First-principles data

[DFT (PBEsol)] B1 Ba1 Te3 [P1]: D_calc = 5.160 g/cc, mean nearest-neighbor separation = 2.467 Å, cell parameter a = 4.732 Å, unit-cell parameter b = 7.555 Å, lattice parameter c = 10.36 Å, avg. 1NN shell distance (Te site) = 2.246 Å
[r2SCAN meta-GGA] Na2BaSnCl6 [R3]: mean atomic volume = 29.0 Å³/atom